First-principles data

- α-cristobalite SiO₂(101) at a coverage of 4.9 NH₂ nm⁻², reaction N-H* + Sn(NMe2)4 → N-Sn(NMe2)3* + HNMe2 (first ligand exchange), 1.63 nm² surface cell: r2SCAN+rVV10 (remark: the surface is metastable, as it has a lower form) qB(reacting H, TS) 0.50 e, qB(reacting Sn, TS) 2.19 e